DFT results

The (100) surface plane of tetragonal Mg2SnSiN4 (I-4) (d_slab = 7.1 Å) was studied in PBE+D3, where its electron work function equals 5.19 eV.

Within DFT (PBEsol), the (10-10) surface of CaGa2 (P63/mmc) (3.8 Å film) is found to have an electron work function of 3.41 eV.